DFT results

formula; space group; case; theory; result
TiGeSiO6; P2, #3; under biaxial strain of -2% in the (001) plane; PBEsol; "elastic strain energy 5.695 meV/atom; average in-plane stress (σ_xx + σ_yy)/2 (tensile > 0) -2.575 GPa"
MgZn2O3; C2/m; -0.8% uniaxial strain along [100]; LDA; conduction-band effective mass 0.25 m_e
CdNiO2; R-3m, #166; under biaxial strain of +2.4% in the (0001) plane; PBE; "highest spin moment of any atom 1.508 μ_B; elastic strain energy 7.912 meV/atom; average in-plane stress (σ_xx + σ_yy)/2 (tensile > 0) 4.735 GPa"
Pb2TiVO6; P4/mmm; -; r2SCAN; V/N 11.9 Å³/atom
Sm3Cr5GeO14; P3, #143; -; PBE+U; "length of lattice vector a 8.006 Å; lattice parameter c 5.340 Å"
ZrVW; Imma, #74; (001) biaxial strain, ε_∥ = -1.5%, ε_⊥ = 0; PBE; "mean nearest-neighbour distance 2.767 Å; minimum first-shell coordination distance d_min of V 2.622 Å; distance from vanadium to the furthest atom in its first coordination sphere 2.631 Å"
KLaHf2O6; Amm2, #38; -; PBEsol; harmonic mean of the directional hole effective masses 1.333 m_e
Ca4As2Se; P-6m2, #187; -; PBEsol; V/N 36.0 Å³/atom
TiMoC; I-4m2, #119; under biaxial strain of +1% in the (001) plane; PBE; out-of-plane strain normal to (001) -0.953 %
MnFe3Co4; Cm, #8; (001) biaxial strain, ε_∥ = +2.4%, ε_⊥ = 0; PBEsol; "mean nearest-neighbour distance 2.421 Å; minimum first-shell coordination distance d_min of Fe 2.424 Å; distance from iron to the furthest atom in its first coordination sphere 2.500 Å"
zirconium tetrachloride; P2/c, #13; under biaxial strain of -1.2% in the (010) plane; PBE+D3(BJ); "elastic strain energy 0.951 meV/atom; average in-plane stress (σ_xx + σ_yy)/2 (tensile > 0) -0.353 GPa"
RuNi2Cd; Fm-3m, #225; -; vdW-DF; formation energy 0.26 eV atom⁻¹